{"formula": "clean (0001) surface of titanium", "case": "surface Ti atom (bonded to 10 Ti, and to Si of the adsorbate; 0.3 Å below the adsorbate-free surface's top heavy atom) beside the adsorbed product of the step SiH4 → SiH3* + H*, coverage 0.84 per nm²", "xc": "r²SCAN ΔSCF on r²SCAN+rVV10 geometries", "remark": "its lab check passed, but had no case like this; the product may have lower forms", "Ti 2p3/2 binding energy (referenced to the Fermi level, calibrated to one measured line) [eV]": 453.33, "Ti 2p3/2 binding energy shift relative to the substrate peak [eV]": -0.40, "initial-state Ti 2p3/2 chemical shift referenced to the substrate signal [eV]": -0.40, "core-hole screening contribution to the Ti 2p3/2 BE shift relative to the substrate signal [eV]": 0.00}
{"formula": "aqueous cleavage of the Si-O bond of Si(C(CH3)3)(CH3)2-OSiH3 (a cluster model of a silylated oxide or low-k film) by water (helped by H3PO4)", "case": "3 further explicit waters, etchant at 1 mol/L, direct path with no adduct", "xc": "ωB97M-V/C-PCM//B3LYP-D4", "remark": "this method missed its lab check", "Gibbs free energy barrier at 25 °C (largest rise from the reactants or any preceding minimum) [kJ mol⁻¹]": 131.2, "decadic logarithm of the Eyring–Polanyi rate per bond in s⁻¹ at 25 °C with etchant at 1 mol dm⁻³": -10.2}
{"formula": "hydroxylated m-ZrO2(-111) surface at a bridging OH coverage of 4.5 nm⁻²", "case": "band of the symmetric Mo-O stretch of O bonded to Mo and Zr (one mode per cell) at the reacting site after the step O-H* + MoO2Cl2 → O-MoO2Cl* + HCl, 1.3 nm² cell", "xc": "PBEsol", "remark": "not checked against measurements; the product may have lower forms; rough, from few k-points", "per-cell infrared absorption intensity summed over x and y in the surface plane [km/mol]": 180}
{"formula": "a-InGaZnO (In:Ga:Zn = 3:1:1)", "case": "O atom (neighbours In at 2.05 Å (which has 5 O), In at 2.06 Å (5 O), In at 2.28 Å (6 O)), defect-free, quenched sample 5, 1 eV broadening, energy scale calibrated to ZnO's measured peak", "xc": "LAK with a full core hole on r²SCAN geometries", "remark": "not checked against measurements; a learned potential made the glass", "O K-edge absorption cross section at the 1st of 3 peaks [Mb]": 0.97, "cross section at the 2nd of 3 maxima in the O K-edge NEXAFS [Mb]": 0.57, "peak absorption cross section σ_peak at the oxygen K edge (3rd peak out of 3) [Mb]": 0.56}